HSE gives a 2D sheet of GaSe a CBM depth below vacuum of 3.30 eV.

GGA-PBE predicts that a 2D sheet of AlI3 (+2% in-plane biaxial strain) has a CBM depth below vacuum of 3.87 eV.

GGA-PBEsol predicts that a 2D sheet of AsSc3SeTe5 (remark: doubtful) has a CBM depth below vacuum of 4.86 eV.

HSE06@PBE predicts that a 2D sheet of BN (+2% in-plane biaxial strain) has a CBM depth below vacuum of 1.00 eV.

HSE predicts that a 2D sheet of WSeTe has a CBM depth below vacuum of 3.25 eV.

MS2 predicts that a 2D sheet of ordered ZrS0.5Se1.5 (remark: doubtful) has a CBM depth below vacuum of 5.24 eV.

PBE+U predicts that a 2D sheet of FeGaO2Br2 (remark: doubtful) has a CBM depth below vacuum of 4.77 eV.

GGA-PBE predicts that a 2D sheet of MgI2 has a CBM depth below vacuum of 2.61 eV.

HSE predicts that a 2D sheet of SnSSe (+1% in-plane biaxial strain) (remark: doubtful) has a CBM depth below vacuum of 5.19 eV.

HSE gives a 2D sheet of SnSc2Te4 a CBM depth below vacuum of 4.41 eV.

r²SCAN gives a 2D sheet of InS (uniaxial strain of +1.2% parallel to the shortest primitive vector) a CBM depth below vacuum of 4.35 eV.

GGA-PBE gives a 2D sheet of HfZrS2Se2 (remark: doubtful) a CBM depth below vacuum of 5.13 eV.

WC predicts that a sheet of BiSb5Te9 (+0.5% uniaxial strain along a shortest lattice vector) has a CBM depth below vacuum of 4.32 eV.

SCAN gives a sheet of GeSb2Se4 (remark: doubtful) a CBM depth below vacuum of 5.72 eV.

r²SCAN predicts that a 2D sheet of WSTe (remark: doubtful) has a CBM depth below vacuum of 3.66 eV.

r²SCAN gives a 2D sheet of ScSbTe3 (remark: doubtful: the k-points may have missed a band edge, or a crossing of bands) a CBM depth below vacuum of 3.51 eV.

RPBE predicts that a sheet of HfS2 (-2% uniaxial strain along a shortest lattice vector) has a CBM depth below vacuum of 5.04 eV.

GGA-PBE gives a sheet of HfSSe (+0.8% biaxial strain in its plane) a CBM depth below vacuum of 4.94 eV.

HSE06@PBE gives a 2D sheet of BiSb3Se3Te3 a CBM depth below vacuum of 4.47 eV.

PW91 gives a sheet of LuCl3 a CBM depth below vacuum of 2.98 eV.

GGA-PBEsol predicts that a 2D sheet of Ge3Si3P4As2 (+4% in-plane biaxial strain) (remark: doubtful) has a CBM depth below vacuum of 4.22 eV.

PBEsol+D3(BJ) predicts that a 2D sheet of Ga4TeSeS2 (+4% in-plane biaxial strain) (remark: doubtful) has a CBM depth below vacuum of 4.57 eV.

PBE0@PBE predicts that a 2D sheet of HfZrSn4S12 (uniaxial strain of +1% parallel to the shortest primitive vector) has a CBM depth below vacuum of 5.02 eV.

PBE+D3(BJ) gives a 2D sheet of Mg2SnSe6Te a CBM depth below vacuum of 4.57 eV.